Calculated properties

compound; symmetry; case; theory; remark; result
(110) Ga₄ZnMg₅ surface; P4/mmm; 7.0 Å film; HSE06 hybrid DFT; doubtful; density of states within about 0.2 eV of the Fermi level 0.307 states/eV per atom
(0001) Fe₆ScGe₄ surface; R-3m; 19.6 Å film; r2SCAN meta-GGA; not the ground state; "density of states within about 0.2 eV of the Fermi level 0.483 states/eV per atom; spin polarisation near the Fermi level -6.90 %; largest spin moment on one atom 2.904 μB"